| Formula | Symmetry | Case | Functional | Remark | Result |
|---|---|---|---|---|---|
| tetragonal (P42/nmc) ZrO2 with Zn on 6.25% of the cation sites and Mo on 6.25% of the cation sites | - | stress-free, one quasi-random Zr28Zn2Mo2O64 cell | r²SCAN+rVV10 | not checked against measurements; the tetragonal cell is distorted, and is tetragonal only on average; the cell is held, and may deform if free | mean optical permittivity 5.15 |
| reaction of H3PO4 with Zr(OH)3–OZr(OH)3 (model compound for ZrO2) that cleaves the Zr–O linkage in aqueous solution | - | 4 further explicit waters, etchant at 1 mol/L, a path on which the metal first binds the new group | PBE0-D3(BJ)/SMD//B3LYP-D4 | this method missed its lab check; in ωB97M-V/SMD it lies below a neighboring minimum, so is no barrier from that side; includes the metal's uptake of water; the metal may hold too few waters; forms with a further bridge, which can be much lower, were left out | Gibbs energy of the second transition state relative to the separated reactants (H transfer, 25 °C) -88.7 kJ/mol |
| tetragonal ZrO2 | - | point defect Co(Zr) | r²SCAN | this charge state isn't settled | distance from the Co atom to its nearest neighbour, O (charge +7) 1.71 Å; displacement of the Co atom from the lattice site (charge +7) 0.58 Å; distance from the Co atom to its nearest neighbour, O (charge +6) 1.76 Å; displacement of the Co atom from the lattice site (charge +6) 0.57 Å; distance from the Co atom to its nearest neighbour, O (charge +4) 1.78 Å; displacement of the Co atom from the lattice site (charge +4) 0.47 Å |
| Al8SbAs7 | F-43m | interstitial Na, an ordered alloy | HSE | - | distance from the Na atom to its nearest neighbour, Al (charge +1) 2.67 Å |
| near-interfacial H_i defect in an a-HfO2/a-Al2O3 stack | - | 1.9 Å into the amorphous Al2O3 from interface 1, bonded to 1 O at charge +1, bonded to 2 Al at charge -1 | TASK | one site in one model; shallow levels aren't counted | stable charge with the Fermi level at the VBM of amorphous HfO2 1 e; stable charge with the Fermi level at the CBM of amorphous HfO2 -1 e |
| MgO | Fm-3m | Ga on Mg's site next to Li on Mg's site, charge -1, spin 1/2, about C2v symmetry, nucleus: Ga with 4 O at 2.03 to 2.19 Å, part of the defect and with the most spin | PBEsol on HSE06 geometries | this charge is never the stable one; the isotropic part lacks core polarization | isotropic ⁶⁹Ga hyperfine coupling a 6219 MHz; axial ⁶⁹Ga hyperfine coupling b (A∥ = a + 2b) 9.62 MHz |
| reaction TiCpCl3* → Ti(cyclo[CCHCHCHCH])Cl3* + H* on Si-terminated C54-TiSi2(111) precovered with 5.1 I per nm² | - | 1.36 nm² cell | harmonic transition-state theory on optB88-vdW//rev-vdW-DF2 | the same calculation in rev-vdW-DF2 missed its lab check on clean surfaces' barriers; the barrier may be too high, as the path starts above the reactants' lowest state; the surface itself rearranges; the layer rearranges into a higher form than its reference, and a lower one may exist; may be too fast, as any rise to the separated fragments isn't counted | log10 of the forward rate constant in s⁻¹ (200 °C) -4.5; log10 of the forward rate constant in s⁻¹ (300 °C) -1.6; log10 of the forward rate constant in s⁻¹ (400 °C) 0.4; log10 of the reaction probability per collision from the gas (300 °C, if the layer doesn't block it) -12.7 |
| fourth transition state in the aqueous cleavage of the Si-N bond of SiF3-NHCH3 (a cluster model of SiCN) by water | - | 3 further explicit waters, in pure water, associative path; at this point: Si-N breaks | B3LYP-D4/C-PCM | - | Si-N distance (bond to the leaving group) 2.848 Å; magnitude of the imaginary frequency 129 cm-1 |
| the gas-phase protolysis NbBr5 + (CH3)3CNH2 → Nb((CH3)3CNH)Br4 + HBr | - | - | ωB97M-V//ωB97X-D3(BJ) | - | Eckart tunneling factor at the highest transition state (100 °C) 1.2; Eckart tunneling factor at the highest transition state (200 °C) 1.1; Eckart tunneling factor at the highest transition state (300 °C) 1.1; Eckart tunneling factor at the highest transition state (400 °C) 1.1 |
| otherwise hydrogen-covered germanium (110) surface | - | reaction GeH3SiH3(g) → GeH2SiH3* + H* (dissociative adsorption) at two bonded surface atoms (bare Ge and bare Ge), 1.36 nm² cell | r²SCAN+rVV10 | - | zero-point correction to the activation barrier (from the adsorbed state) -0.03 eV; zero-point correction to the transition-state energy (relative to the separated reactants) -0.02 eV; zero-point correction to the adsorption energy before reaction 0.01 eV; zero-point correction to the reaction energy (from the separated reactants to the product) 0.04 eV |
| reaction Si3H8* + F* → SiH3SiH2SiH2* + HF* on Si-terminated PtSi(011) (axes b < a < c) precovered with 5.1 F per nm² | - | 1.58 nm² cell | harmonic transition-state theory on RPBE//rev-vdW-DF2 | - | log10 of the backward rate constant in s⁻¹ (300 °C, per site at unit coverages) -1.5 |
| orthorhombic Al6Re | No. 63 | 0.2 at.% excess Re | PBEsol + dilute-defect thermodynamics | the same calculation in r2SCAN missed its lab check on diffusion in compounds; a lower path may exist | effective activation energy at 300 °C of diffusion by the Re interstitial, formation plus migration (along c) 2.80 eV |